First-principles data

When the Cr(110)/NiSi(011) (MnP structure) interface is calculated with r2SCAN+rVV10 (remark: this method failed its lab check), the work of separation is 3.49 J/m², the work of adhesion (at most twice the metal's surface energy) is 3.49 J/m² and the contact angle is 83 degrees.

When P4/nmm LaOF(100) with a R32 Ga7Te10(01-12) overlayer is calculated with r2SCAN+rVV10 with HSE06 band edges, the valence offset (film less substrate) is 2.17 eV and the conduction offset (film less substrate) is -2.74 eV.

When the Cu2As/GaAs(110) interface is calculated with r2SCAN with HSE06 band edges (remark: this method failed its lab check), the electron barrier is 0.78 eV and the hole barrier is 0.44 eV.

We ran a dielectric-dependent hybrid + spin-orbit coupling on the Ba0.5Sr0.5Zr0.25Ti0.75O3/PbTiO3 heterojunction, strained to SrTiO3 (001) (remark: this method failed a lab check: barrier for electrons) and found that its electron barrier from the first layer into the second is 0.002 eV.

We ran r2SCAN+rVV10 on P63/mmc InSe(0001) on a P63/mmc Li3P(0001) substrate and found that its work of separation is 0.46 J/m², its shortest distance across is 2.61 Å and its interface dipole is 1.43 eV.

When P63/mmc WSe2(0001) with a Pnma LaRhO3(110) overlayer is calculated with r2SCAN+rVV10 with HSE06 band edges, the valence offset (film less substrate) is 0.13 eV and the conduction offset (film less substrate) is 0.86 eV.

We ran r2SCAN with HSE06 band edges on the TiCu/O-terminated diamond(110) interface (remark: this method failed its lab check) and found that its electron barrier is 2.91 eV and its hole barrier is 2.38 eV.

We ran r2SCAN on the Mg0.9Ga0.1O1.05/4H-SiC interface (remark: a learned potential made the glass) and found that its insulator density is 3.166 g/cm³ and its insulator's optical permittivity is 2.950.